## AlW8 (I4/mmm, No. 139)
EAM (force field) results
softest optical mode frequency at q = 0 (negative if unstable): 106.2 cm^-1

## V11Mn (Immm, No. 71)
PET-OMat-S (machine-learned potential) results
softest optical mode frequency at q = 0 (negative if unstable): 140.0 cm^-1

## ZrWCoSi2 (I-4m2, No. 119)
MACE-MPA-0 (machine-learned potential) results
softest optical mode frequency at q = 0 (negative if unstable): 91.35 cm^-1

## CrMoS4Cl (P4/nmm)
r²SCAN+rVV10 results
softest optical mode frequency at q = 0 (negative if unstable): -99.33 cm^-1

## HgPbSe (P3m1, No. 156)
r²SCAN results
softest optical mode frequency at q = 0 (negative if unstable): 45.81 cm^-1

## HfMnRhGe (F-43m)
GGA-PBEsol results
softest optical mode frequency at q = 0 (negative if unstable): 174.1 cm^-1

## CsH3Zn2S2O10 (C2/m, No. 12)
GGA-PBEsol results
softest optical mode frequency at q = 0 (negative if unstable): 18.87 cm^-1
one-third of the trace of the high-frequency dielectric tensor: 2.645
zero-frequency electronic refractive index (directional average): 1.626

## C2H12F6N6Ti (C2/m)
rVV10 results
softest optical mode frequency at q = 0 (negative if unstable): 48.86 cm^-1